AlAs4Ga2In in Pm, neutral As vacancy (next to 2 Al, 1 Ga and 1 In), 32 atoms per supercell, pure elements as reference; DFT-PBEsol; formation enthalpy 2.75 eV